DFT results

1. Hf2Ge (P-62m), (30-31) surface: DFT-r2SCAN work function Φ 3.7 eV
2. Pt2MnSi (100) (Pnma): DFT-r2SCAN work function Φ 3.9 eV